Computed values

Formula & Case & Functional & Remark & Initial-state contribution to the In 1s binding energy shift from the average over In atoms in the defect-free film [eV] & In 1s BE shift (initial state only, same atom, defective minus pristine) [eV] \\
\hline
amorphous indium gallium zinc oxide with an atomic ratio of In:Ga:Zn = 3:1:1 & In atom (bonded to 5 O; 3.06 Å from the defect) at an O vacancy holding one H (charge +1; as H on metal; the missing O was bonded to 2 In and 1 Zn; nearest metals In at 1.8 Å, Zn at 1.9 Å, In at 2.1 Å, In at 3.3 Å and Zn at 3.4 Å) & r2SCAN meta-GGA & not checked against measurements; a learned potential made the glass; includes a lasting rearrangement of the glass; without the cell's charged background, about 0.2 eV higher per unit of positive charge; with the core hole its sign may differ & 0.14 & 0.18 \\